r2SCAN+U run on Mn2GeO4 (manganese orthogermanate) (Cmcm, orthorhombic) finished: maximum local magnetic moment = 4.23 μB, μ_0M_s = 0.00 T, energetic preference for ferromagnetism over the lowest-lying alternative ordering = -26 meV per magnetic atom
r2SCAN+rVV10 run on alpha-titanium tribromide finished: maximum local magnetic moment = 0.81 μB, μ_0M_s = 0.00 T
r2SCAN+U run on MnPdAc2O6 (R-3, rhombohedral) finished: maximum local magnetic moment = 3.72 μB, μ_0M_s = 0.00 T
r²SCAN run on BaSrFe2O5 (Immm, orthorhombic) finished: maximum local magnetic moment = 3.47 μB, μ_0M_s = 0.00 T, energetic preference for ferromagnetism over the lowest-lying alternative ordering = -307 meV per magnetic atom